Calculations on a B-on-P substitution (B<sub>P</sub>) in gallium phosphide (GaP) (charge -2, no free-carrier scattering, 1e20 defects/cm³) with r2SCAN + T-matrix and Boltzmann transport (remark: this method missed its lab check on dopants that give free carriers; the defect's scattering is probably a little low) yield an avg. phonon-defect relaxation rate 1/τ<sub>def</sub> (f = 0.5 THz) of 0.0014 ns⁻¹, an avg. phonon-defect relaxation rate 1/τ<sub>def</sub> (f = 1 THz) of 0.028 ns⁻¹, an avg. phonon-defect relaxation rate 1/τ<sub>def</sub> (f = 1.5 THz) of 0.14 ns⁻¹, an avg. phonon-defect relaxation rate 1/τ<sub>def</sub> (f = 2 THz) of 0.76 ns⁻¹ and an avg. phonon-defect relaxation rate 1/τ<sub>def</sub> (f = 3 THz) of 23 ns⁻¹.

With r2SCAN-D4//ωB97X-D3(BJ), we obtain for gaseous MoMe⁻ (quintet, anion of: methylmolybdenum) an electronic energy of the septet state with respect to the quintet state of 0.16 eV.

With LAK on r2SCAN geometries, we obtain for an O atom (bonded to 2 In and 2 Zn; 3.99 Å from the defect) at interstitial H (charge +1; as a hydroxyl; nearest metals Zn at 2.3 Å, In at 2.5 Å, Zn at 2.7 Å, Zn at 2.7 Å and Zn at 2.8 Å) in amorphous ternary oxide containing indium and zinc in a mole ratio of 1 to 3 (remark: such values missed their lab check; a learned potential made the glass; includes a lasting rearrangement of the glass) a nuclear quadrupole coupling constant C_Q of ¹⁷O of 3.15 MHz.

Calculations on Pd at an interstitial site (Pd<sub>i</sub>) in anatase titanium dioxide (with the pure elements as reservoirs) with HSE06 hybrid DFT (remark: a lower state may be missing; a hybrid suits this metal reservoir poorly; not checked against measurements) yield a formation energy with the Fermi level at midgap of 0.07 eV, a preferred defect charge q with the electron chemical potential at mid-gap of 2 e, a formation energy (charge +4, Fermi level at VBM) of -6.41 eV, a formation energy (charge +2, Fermi level at VBM) of -3.61 eV, a formation energy (charge +1, Fermi level at VBM) of -0.52 eV and a formation energy (charge 0, Fermi level at VBM) of 3.07 eV.

Calculations on an isolated neutral Li–Mn atom pair (lowest electronic state found, relative to the separate atoms) with scalar-relativistic MP2 (remark: not checked against measurements) yield an interaction potential at an internuclear distance of 0.7 Å of 65.89 eV, an interaction potential at an internuclear distance of 0.8 Å of 40.19 eV, an interaction potential at an internuclear distance of 0.9 Å of 24.94 eV, an interaction potential at an internuclear distance of 1 Å of 16.17 eV, an interaction potential at an internuclear distance of 1.1 Å of 11.23 eV and an interaction potential at an internuclear distance of 1.2 Å of 7.650 eV.

Calculations on 1/3[1-100](0001) slip in hexagonal indium nitride (InN) (P6<sub>3</sub>mc, #186) (in the glide set) with r2SCAN meta-GGA yield a magnitude of the slip displacement vector of 2.048 angstrom.

Calculations on the gas-phase abstraction reaction of PtCl2(CO)2 with SiH3 to give PtCl(CO)2 and SiH3Cl with transition-state theory with Eckart tunneling on PW6B95-D3(BJ)//ωB97X-D3(BJ) (remark: not checked against measurements; in ωB97M-V at 300 °C it's limited by collisions, so only an upper bound; overstated, as the saddle lies below the reactants; strong spin-orbit coupling is left out) yield a log10 of the high-pressure-limit rate constant (cm³ molecule⁻¹ s⁻¹) at 100 °C of -9.4, a log10 of the high-pressure-limit rate constant (cm³ molecule⁻¹ s⁻¹) at 200 °C of -9.3, a log10 of the high-pressure-limit rate constant (cm³ molecule⁻¹ s⁻¹) at 300 °C of -9.3 and a log10 of the high-pressure-limit rate constant (cm³ molecule⁻¹ s⁻¹) at 400 °C of -9.4.

With collision-limit rate theory on PW6B95-D3(BJ)//ωB97X-D3(BJ), we obtain for the homogeneous gas-phase protolytic reaction between NbCl<sub>5</sub> and HCOOH producing Nb(HCOO)Cl<sub>4</sub> and HCl (remark: the same calculation in ωB97M-V missed its lab check on rates; no saddle was found, and the real rate may be far lower; a second search found a slower path, over a saddle) a base-10 logarithm of an upper limit to the limiting high-pressure rate constant k<sub>∞</sub> in cm³ molecule⁻¹ s⁻¹ at 100 °C of -9.6, a base-10 logarithm of an upper limit to the limiting high-pressure rate constant k<sub>∞</sub> in cm³ molecule⁻¹ s⁻¹ at 200 °C of -9.7, a base-10 logarithm of an upper limit to the limiting high-pressure rate constant k<sub>∞</sub> in cm³ molecule⁻¹ s⁻¹ at 300 °C of -9.7 and a base-10 logarithm of an upper limit to the limiting high-pressure rate constant k<sub>∞</sub> in cm³ molecule⁻¹ s⁻¹ at 400 °C of -9.7.

With B2GP-PLYP-D3(BJ)//ωB97X-D3(BJ), we obtain for the gas-phase dissociative electron attachment e⁻ + AlCl(NEtMe) → AlCl⁻ + NEtMe (remark: not checked against measurements) an E<sub>th</sub> (thermochemical, 0 K) of 1.82 eV.

With rev-vdW-DF2, we obtain for the reaction CHCHO* → CHCO* + H* on W(110) (remark: not checked against measurements) a ΔE<sub>rxn</sub> (species adsorbed separately) of -0.58 eV.

With optB88-vdW//rev-vdW-DF2, we obtain for CH<sub>3</sub>OH(ads) → CH<sub>2</sub>OH(ads) + H(ads) on Si-terminated Mo<sub>3</sub>Si(110) (remark: not checked against measurements) a ΔE<sub>rxn</sub> (species adsorbed separately) of 0.43 eV.

Calculations on O-vacancy defect in a-In-Ga-Zn-O of metal composition In:Ga:Zn = 4:2:3 (atomic) (Fermi level at the conduction band minimum, against ½O2) with HISS (remark: a learned potential made the glass; not checked against measurements; some of its traps are shallow in r2SCAN, and may ionise in a larger cell) yield a standard deviation of the formation energy over sites, charge state 0 of 0.38 eV.

Calculations on an O atom (neighbours Zn at 1.95 Å (which has 5 O), Zn at 1.98 Å (4 O), Zn at 2.07 Å (5 O), In at 2.24 Å (6 O)) in amorphous ternary oxide containing indium and zinc in a mole ratio of 1 to 1 (defect-free, quenched sample 2) with HSE06 ΔSCF on r2SCAN geometries (remark: not checked against measurements; a learned potential made the glass) yield a ΔE<sub>B</sub>(O 1s) with respect to the pristine-film O average of -0.36 eV.

With ωB97M-V//r2SCAN+rVV10, we obtain for the reaction AlCl* + 2 F* → Al vacancy + AlF2Cl(g) at a top Al atom (originally bonded to 3 O and 3 F) on fluorinated α-Al<sub>2</sub>O<sub>3</sub> (0001) surface with an F coverage of 15.3 nm⁻² (1.37 nm² cell) (remark: not checked against measurements) an energy cost of releasing the etch product from the surface into the gas phase of 3.81 eV.

With HSE06 hybrid DFT, we obtain for Cu on Zn's site next to a vacancy of O in wurtzite ZnO (P63mc) (in its lowest form at each charge) (remark: not checked against measurements) a (+/-) charge transition level above the VBM of 2.01 eV, a pressure coefficient of ε(+1/-1) − E<sub>V</sub> of -68 meV/GPa and a ∂(E<sub>CBM</sub> − ε(+1/-1))/∂P of 85 meV/GPa.

Calculations on an m-ZrO<sub>2</sub> (110) slab in vacuum (P21/c, 8 cation layers) (with 3 × (O replaced by NH) on each face per 39 Å² cell) with LDA on r2SCAN+rVV10 geometries (remark: not checked against measurements) yield a γ<sub>surf</sub> (mean of both faces, relative to the crystal and free NH3 and H2O at 0 K) of 2.85 J m⁻², an energy with respect to the bulk monoclinic (P21/c) phase and isolated NH<sub>3</sub> and H<sub>2</sub>O molecules at 0 K of 858.4 meV per cation and an energy per O-to-NH exchange on the clean film by reaction with NH<sub>3</sub> and loss of H<sub>2</sub>O (products minus reactants) of 1.036 eV.

Calculations on N at the asymmetric 104° grain boundary (2 -3 5)/(-1 0 -1) in MnP-type NiSi (lowest arrangement found, 3.16 solute atoms per nm²) with LAK + Landauer transport (remark: the same calculation in r2SCAN missed its lab check on pure metals' clean boundaries; the solute changed the boundary's structure; a lower structure may exist; may depend on the cell's size; may not be converged) yield an impurity-induced excess boundary resistance (resistance × area) of 0.46 fΩ m², a Sharvin-corrected specific resistance of 2.47 fΩ m², a mean reflection coefficient for electrons arriving from the (2 -3 5) grain of 58.1 %, a mean reflection coefficient for electrons arriving from the (-1 0 -1) grain of 61.0 % and a G/A (Landauer) of 0.2409 ×10¹⁵ S/m².

Calculations on MeOH adsorbed on Si(100)-(2×1), with one H on each dimer atom (coverage 0.85 per nm², intact) with r2SCAN+rVV10 yield a net QTAIM charge of the adsorbate of -0.02 e and a vacuum level shift ΔE<sub>vac</sub> due to adsorption of -0.33 eV.

With HSE06+rVV10 on r2SCAN+rVV10 geometries, we obtain for single Cr adatom on a free-standing pristine GaSe monolayer (remark: not checked against measurements) an activation energy for penetration of the sheet from its lowest-energy site of 0.98 eV.

With r2SCAN meta-GGA, we obtain for H at an interstitial site (H<sub>i</sub>) in hafnon (hafnium silicate) (net spin 0 μB at charge +1 and 1 μB at charge 0) (remark: one charge is never the lowest (negative U); such energies were too low in their lab check) a vertical absorption energy for exciting an electron from the defect at charge 0 to the conduction band of 5.21 eV and a vertical luminescence energy for valence-band hole capture, initial defect charge 0 of 0.78 eV.

With ωB97X-D3(BJ), we obtain for gaseous BCl2Br⁺ (doublet, cation of: bromodichloroborane) a maximum Hirshfeld atomic spin population for Cl of 0.28 and an integrated spin density on the Br atom (Hirshfeld partitioning) of 0.70.

Calculations on an isolated neutral Cl–Rb atom pair (lowest electronic state found, relative to the separate atoms) with scalar-relativistic MP2 (remark: not checked against measurements) yield an interaction potential at an internuclear distance of 0.4 Å of 2298.9 eV, an interaction potential at an internuclear distance of 0.45 Å of 1682.7 eV, an interaction potential at an internuclear distance of 0.5 Å of 1225.0 eV, an interaction potential at an internuclear distance of 0.6 Å of 696.3 eV, an interaction potential at an internuclear distance of 0.7 Å of 434.7 eV and an interaction potential at an internuclear distance of 0.8 Å of 286.7 eV.

Calculations on the gas-phase dissociation CHCl=CHCl → CHCl + CHCl (parent molecule: (Z)-1,2-dichloroethylene) with ωB97M-V//ωB97X-D3(BJ) (remark: not checked against measurements; a ground state's spin is unsure) yield a bond dissociation energy at 0 K of 6.49 eV.

Calculations on CH<sub>3</sub>CH<sub>2</sub>CH<sub>3</sub>* → CH<sub>3</sub>CHCH<sub>3</sub>* + H* on the Si-terminated tetragonal WSi<sub>2</sub>(112) surface with r2SCAN+rVV10//rev-vdW-DF2 (remark: the same calculation in rev-vdW-DF2 missed its lab check) yield a barrier height from the adsorbed reactant to the transition state of 1.28 eV and an E<sub>a</sub>,app (from the gas-phase reactant) of 0.96 eV.

With transition-state theory on PBEsol, we obtain for a single Cu adatom at an A-type step on Cu(111) with Ru in every other edge site (remark: the same calculation in r2SCAN+rVV10 missed its lab check on barriers; the added element's arrangement is assumed; the prefactor is assumed, and may be tenfold off) a single-path rate of adatom descent at the step via atomic exchange at 25 °C of 6.9e+09 s⁻¹, a single-path rate of adatom descent at the step via atomic exchange at 100 °C of 2.1e+10 s⁻¹ and a single-path rate of adatom descent at the step via atomic exchange at 250 °C of 7.8e+10 s⁻¹.

With DFT (PBEsol), we obtain for interstitial As in monoclinic HfO2 (P21/c) (in the lowest form on its migration path) (remark: not checked against measurements) a defect relaxation volume in charge state -1 at E<sub>F</sub> = E<sub>VBM</sub> of 12.5 Å³ and a relaxation volume in charge state -1 with the Fermi level at the conduction band minimum of 11.0 Å³.

With binary-encounter-Bethe (BEB) theory on Hartree-Fock orbitals with an ωB97M-V threshold, we obtain for gaseous AlF(OH)2 (name: fluorodihydroxoaluminium) (remark: not checked against measurements) a maximum total ionisation cross section by electron impact of 6.58 Å² and an electron impact energy at maximum σ<sub>ion</sub> of 98 eV.

With CCSD(T)//ωB97X-D3(BJ), we obtain for the F⁻ + CO⁺ ion-pair channel of gas-phase FCO under electron impact (remark: not checked against measurements) an E<sub>th</sub> (thermochemical, 0 K) of 12.06 eV.

With harmonic transition-state theory on rev-vdW-DF2, we obtain for the formation of HF* and Zn* from ZnF* and H* on Ir(111) (remark: this method missed its lab check on barriers; the saddle is only one stage's, and another may be higher; DFT didn't follow the whole path) a log10 of the site-normalized forward rate constant in s⁻¹ at unit coverages, 200 °C of 4.5, a log10 of the site-normalized forward rate constant in s⁻¹ at unit coverages, 300 °C of 6.0, a log10 of the site-normalized forward rate constant in s⁻¹ at unit coverages, 400 °C of 6.9 and a log10 of the backward rate constant in site⁻¹ s⁻¹ at 300 °C and unit coverages of 12.8.

With ωB97M-V/SMD//B3LYP-D4, we obtain for the cleavage of the Si-N bond in Si(NH<sub>2</sub>)(OH)<sub>2</sub>-NH<sub>2</sub> (a Si3N4 model cluster) by aqueous F⁻ (3 further explicit waters, etchant at 1 mol/L, associative path) (remark: this method missed its lab check; in ωB97M-V/SMD it lies below a neighboring minimum, so is no barrier from that side) a G(TS3, H transfer) − G(isolated reactants) at 25 °C of 31.3 kJ mol⁻¹.

With ωB97M-V//ωB97X-D3(BJ), we obtain for the EI fragmentation FeH<sub>2</sub>(CO) + e⁻ → [CO]⁺ + FeH<sub>2</sub> + 2e⁻ (gas phase) (remark: not checked against measurements; a ground state's spin is unsure) an E<sub>th</sub> (thermochemical, 0 K) of 14.57 eV.

With ωB97M-V//r2SCAN+rVV10, we obtain for AlMe3 adsorbed on bare bixbyite In2O3(111) (coverage 0.56 per nm², intact) (remark: not checked against measurements; at best metastable, as a reacted form is lower in r2SCAN+rVV10) an adsorption energy relative to ½ Al2Me6 of -2.02 eV.